Computed values

1. Ti6ZnSn in P-6m2, hexagonal, neutral V_Ti (site 2 of 2), 24-atom supercell: DFT (PBEsol) average outward breathing displacement of the defect's nearest neighbours -0.015 angstrom, largest atomic shift in the host crystal 0.092 angstrom
2. Cr3Te4 in C2/m, monoclinic, (0 0 1) slab, thickness t = 12.3 Å: DFT (PBE) average nearest-neighbor distance ⟨dNN⟩ 2.673 angstrom, slab thickness d between the centres of the outermost atoms 11.47 angstrom, minimum nearest-neighbour distance 2.577 angstrom